Calculated properties

At the rev-vdW-DF2 level, CHOH adsorbed on Ru(0001) precovered with 1.3 dmbd per nm² (1.59 nm² cell, dmbd: 2,3-dimethylbutadiene) (remark: this method missed its lab check on clean surfaces; an adsorbed state may be short-lived; the clean surface's cell may differ in width) shows a change in E<sub>ads</sub> with respect to the pristine surface (positive = less strongly bound) of 0.08 eV.
According to HSE06 ΔSCF on r2SCAN+rVV10 geometries, a C atom (in C9H16HfN2; bonded to 2 H, N and Hf) of the adsorbed product of the step O-Hf(C5H5)(NMe2)2* + O → O-Hf(C5H5)(NMe2)(NMeCH2)* + OH (earlier: HfCp(NMe2)3 binds at O-H and loses NMe2 as HNMe2) on OH-terminated m-HfO<sub>2</sub>(-111) (terminal OH: 2.3 nm⁻², bridging OH: 2.3 nm⁻²) (at a coverage of 0.76/nm²) (remark: its lab check passed, but had no case like this; the product may have lower forms) has a C 1s core-level binding energy (CLBE, from the surface's pre-adsorption vacuum level, aligned to one measured peak) of 289.67 eV.
At the hybrid DFT (HSE06) level, a normal near-interface C-C bond in model 4 of the polar-face SiO<sub>2</sub>/4H-SiC stack (1.1 Å into the 4H-SiC from interface 1, the Si face, (0001), of 4H-SiC against SiO2, total charge 0, reaction: C-C + H2S → C-SH + H-C) (remark: one path at one site in one model; an end point may not be fully relaxed; more than one step, with one saddle converged; not checked against measurements) shows a transition-state energy relative to the isolated neutral site and gas-phase H<sub>2</sub>S of 4.83 eV.
At the r2SCAN-D4//ωB97X-D3(BJ) level, the gas-phase ligand exchange RhH2Cl + AlH3 → RhH3 + AlH2Cl (remark: not checked against measurements) shows a 298 K reaction enthalpy of -128.8 kJ/mol.